DFT results

bare Ru(0001), band of the W-C stretch of C bonded to O, Ru and W (mixed with the skeletal bend at C bonded to O and W; skeletal bend at W bonded to four C and four Ru; 2 modes per cell) at the reacting site after the step W(CO)5* → W(CO)4* + CO* (earlier: W(CO)6 dissociates at its bond to CO), 1.0 nm² cell | GGA-PBEsol (remark: such values missed their lab check in r2SCAN+rVV10; the product may have lower forms) | intensity-weighted mean harmonic frequency 468 cm⁻¹